First-principles data

r²SCAN run on yttrium americium nitride YAmN₂ (No. 166) finished: net magnetic moment = 1.50 μB per atom
r2SCAN+rVV10 run on linarite (PbCu(SO₄)(OH)₂) finished: net magnetic moment = 0.09 μB per atom
r²SCAN run on Li2NbCl6 (Pnnm) finished: net magnetic moment = 0.00 μB per atom
r2SCAN+U+rVV10 run on Ga2VBr8 (C2/m) finished: net magnetic moment = 0.00 μB per atom
r²SCAN run on silver rhodium fluoride Ag₂RhF₈ (No. 12) finished: net magnetic moment = 0.00 μB per atom
r²SCAN run on uranium ruthenium boride URu₃B₂ (No. 191) finished: net magnetic moment = 0.22 μB per atom
r²SCAN run on YFe2GeC (Cmcm) finished: net magnetic moment = 0.00 μB per atom
r²SCAN run on Ta6VPd (I4/mmm) finished: net magnetic moment = 0.00 μB per atom
r2SCAN+rVV10 run on cesium copper plutonium bromide Cs₂CuPuBr₆ (No. 12) finished: net magnetic moment = 0.50 μB per atom
r2SCAN+U run on Tutton salt K₂Co(SeO₄)₂·6H₂O finished: net magnetic moment = 0.10 μB per atom
r²SCAN run on intermetallic YbNi₄Au (No. 216) finished: net magnetic moment = 0.38 μB per atom
r²SCAN run on intermetallic ScCoRhGa (No. 216) finished: net magnetic moment = 0.00 μB per atom